* bond scission in Mo(NH)Cl₂* to give MoCl₂* and NH* on a β-Mo₂N(001) slab terminated by Mo and N atoms: rev-vdW-DF2 TS Mo···N distance (bond cleavage) 2.60 Å, abs(ν_imag) at the TS, rigid slab 119 cm-1, net Bader charge on the adsorbate in the activated complex -1.28 e, zero-point energy contribution to the forward activation barrier -0.01 eV